DFT results

Calculations on La2PdSiO6 [P1, no. 1] with DFT-r2SCAN yield a volume of 15 Å³ per atom.

Calculations on ScTaO3(SO4) [C2/c, no. 15] with r2SCAN+rVV10 yield a computed least direct gap of 4.40 eV.

With DFT-r2SCAN, we obtain for ReN [P63/mmc, no. 194] an energy of formation of 0.0 eV per atom.

With DFT-r2SCAN, we obtain for Cu2Zn2O3 [P42/nmc, no. 137] a computed band gap of 1.0 eV.

With AFQMC on cohesion (against r2SCAN), we obtain for PbF2 [Fm-3m] a correction by AFQMC to the cohesive energy of 0.10 eV per atom.

Calculations on Te2S3 [C2, no. 5] with r2SCAN+rVV10 yield a volume of 29 Å³ per atom.

With r2SCAN+rVV10, we obtain for Cu4SnTe4 [C2/m, no. 12] an energy of formation of -0.1 eV per atom.

With DFT-PBEsol, we obtain for Ti3FeN [Pm-3m] a density of 5.43 g/cm³, an energy above competing phases of 245 meV/atom and a states at Fermi level of 0.58 per eV per atom.

With DFT-r2SCAN, we obtain for MgMoO [P4/nmm] an energy of formation of -1.9 eV per atom.

Calculations on Sr3MnGe4As2 [P-3m1, no. 164] with DFT-r2SCAN yield a volume of 25 Å³ per atom.

Calculations on Pt2O3 [R-3m, no. 166] with DFT-r2SCAN yield a density of 11.53 g/cm³, an energy above competing phases of 193 meV/atom, a cohesive energy of 4.37 eV/atom and a states at Fermi level of 0.35 per eV per atom.

Calculations on Mg2Al4ZrSiN8 [Pm, no. 6] with DFT-HSE06 yield a computed band gap of 2.9 eV.

With the RPA on two polymorphs, we obtain for Ga2O3 [Pbcn] a correction by the RPA to the energy above the start of 0.0 meV per atom and an energy above the start by the RPA of 0.0 meV per atom.

Calculations on MnTi3N4 [Pm-3m, no. 221] (double counting: fixed, bands: r2scan, kelvin: 600) with r2SCAN+DMFT at 600 K with a fixed double counting, paramagnetic yield a paramagnet's gap by DMFT of 0.0 eV, a paramagnet's largest lasting local moment along one axis by DMFT of 0.60 μB and a largest instantaneous local moment along one axis by DMFT of 1.50 μB.

With r2SCAN+U, we obtain for CoScZrO5 [Cc, no. 9] an energy of formation of -2.9 eV per atom.

With DFT-r2SCAN, we obtain for VO2F [P1] a volume of 12 Å³ per atom.

With DFT-r2SCAN, we obtain for HfNbSi2 [P1] a density of 8.23 g/cm³, an energy above competing phases of 154 meV/atom, a cohesive energy of 6.18 eV/atom and a states at Fermi level of 0.37 per eV per atom.

Calculations on Pt2ZrSe4 [P21/m] with r2SCAN+rVV10 yield a volume of 22 Å³ per atom.

Calculations on C21N(001) [P-1, no. 2] with DFT-r2SCAN yield a surface energy of 0.1 J/m².

With DFT-r2SCAN, we obtain for Ba3Sn3N4 [P21] a density of 5.20 g/cm³, an energy above competing phases of 37 meV/atom, a cohesive energy of 4.09 eV/atom and a states at Fermi level of 0.19 per eV per atom.

Calculations on Cu2Au4O3 [R-3m, no. 166] with DFT-r2SCAN yield a density of 13.51 g/cm³, an energy above competing phases of 89 meV/atom, a cohesive energy of 3.63 eV/atom and a states at Fermi level of 0.41 per eV per atom.

With DFT-r2SCAN, we obtain for ErCoGe [Pnma, no. 62] a density of 9.62 g/cm³, an energy above competing phases of -1 meV/atom and a states at Fermi level of 0.39 per eV per atom.

With r2SCAN+rVV10, we obtain for Bi2Ni2S5 [P3, no. 143] a net moment of 0.0 μB per atom.

With r2SCAN+rVV10, we obtain for NaInHfGeTe6 [C2, no. 5] (non-spin-polarized) an energy of formation of -0.5 eV per atom.

Calculations on HgMnS2 [R3m, no. 160] with DFT-r2SCAN yield a shear modulus of 16 GPa and a Young's modulus of 43 GPa.

Calculations on the (201) surface of NaBaBO3 [C2/m] with DFT-r2SCAN yield a surface energy of 0.7 J/m².

Calculations on WMn [Pm-3m] (j: 1.0, double counting: fixed, bands: r2scan, kelvin: 600) with r2SCAN+DMFT at 600 K with J = 1 eV and a fixed double counting yield a magnetic ions' share of the states at the poorer edge of the gap by DMFT, taken as 0 if there is no gap or a wide band sets it of 0.00 %.

With r2SCAN+rVV10, we obtain for Cu2AsF [P4122, no. 91] a density of 4.14 g/cm³, an energy above competing phases of 446 meV/atom and a cohesive energy of 3.37 eV/atom.

With DFT-PBEsol, we obtain for V2CoRu3GeAs [Pmm2, no. 25] a largest atomic moment of 1.29 μB, a magnetisation of 0.45 T, a size of the spin polarisation at Fermi level of 87 % and a lead of parallel spins over the best other order of 13 meV per magnetic atom.

Calculations on SrRu2O4 [I41/amd, no. 141] with DFT-r2SCAN (remark: the magnetic order is undecided) yield a net moment of 0.3 μB per atom.

With r2SCAN+U, we obtain for PrCuO3 [R-3c] a volume of 11 Å³ per atom.

Calculations on Sn2Ge2Sb5 [P-3m1, no. 164] with r2SCAN+rVV10 yield an energy of formation of 0.0 eV per atom.